* missing O atom near the interface of amorphous HfO2 with amorphous SiO2, 1.5 Å into the amorphous SiO2 from interface 1, total charge +2, reaction: H in the O vacancy + H on a nearby anion → the vacancy + H2: HISS + transition-state theory with a kT/h prefactor (remark: one path at one site in one model; more than one step, with one saddle converged; the reactants have a lower arrangement; not checked against measurements) log10 of the ZPE-corrected forward rate constant in s⁻¹ at 125 °C -1.4, log10 of the ZPE-corrected forward rate constant in s⁻¹ at 400 °C 4.6